Simulation summary

Task: estimate the HSE06 ΔSCF result for a Si atom (bonded to 1 N at 1.82 Å and 3 Si at 2.35 to 2.43 Å; bonded to the added N; 5.0 Å into the Si from the interface) at N on Si's site with added H (charge 0; 3.5 Å into the Si from the interface) in a stack of SiO2 on (001)-oriented Si (remark: atoms' shifts narrowly missed their lab check; one small model of the interface; the frozen core made Si's shifts 12% too large in test molecules).
Answer: Si 2p core-level shift (CLS) referenced to the same atom in the defect-free cell 0.94 eV

Q: What does PBEsol ΔSCF on r2SCAN geometries give for Te on Si's site next to a vacancy of Si in diamond cubic Si (Fd-3m) (charge -2, atom: Si with 3 Si at 2.35 to 2.37 Å and 1 Te at 2.86 Å, 2.3 Å from the defect) (remark: such values missed their lab check; one k-point can split like atoms by about 0.3 eV; the frozen core may make Si's shifts 10 to 20% too large; less sure, as charge may have moved towards the hole)?
A: The ΔBE(Si 2p) vs. defect-free bulk is -0.89 eV.

Q: What does HSE06 ΔSCF give for the mean line of the regular Si atoms inside the amorphous SiO2 in a stack of SiO2/4H-SiC(11-20) (remark: one small model of the interface; the frozen core made Si's shifts 12% too large in test molecules; includes this model's interface dipole)?
A: The Si 2p binding energy shift relative to the average inside the 4H-SiC is 2.46 eV.

Q: What does HSE06 ΔSCF give for a Si atom (bonded to 4 O at 1.60 to 1.64 Å; 2.4 Å into the amorphous SiO2 from the SiO2/HfO2 interface nearest the channel's lower face) in a stack of HfO2/nitrided SiO2/Si(001) (remark: atoms' shifts narrowly missed their lab check; one small model of the interface; the frozen core made Si's shifts 12% too large in test molecules; includes this model's interface dipole)?
A: The Si 2p binding energy shift relative to the average inside the Si layer is 3.40 eV.

Q: What does r2SCAN ΔSCF give for a defect pair of interstitial nitrogen and hafnium-site silicon (N_i–Si_Hf) in m-HfO2 (charge +3, atom: Si with 4 O at 1.70 to 1.78 Å and 1 N at 1.87 Å, part of the defect) (remark: such values missed their lab check; the frozen core may make Si's shifts 10 to 20% too large)?
A: The Si 2p core-level binding energy shift relative to substitutional Si on the Hf site in charge state 0 is 0.98 eV, the initial-state term of ΔE_B(Si 2p) (reference: Si on the Hf site, defect charge 0) is 1.17 eV and the final-state relaxation contribution to the Si 2p BE shift (reference: Si on the Hf sublattice at charge 0) is -0.19 eV.

Task: estimate the PBEsol ΔSCF on r2SCAN geometries result for O on N's site in Si2N2O (Cmc21) (charge -1, atom: Si with 1 O at 1.65 Å, 2 N at 1.75 to 1.80 Å and 1 Si at 2.49 Å, 1.6 Å from the defect) (remark: such values missed their lab check; the frozen core may make Si's shifts 10 to 20% too large).
Answer: ΔBE(Si 2p) vs. defect-free bulk -1.63 eV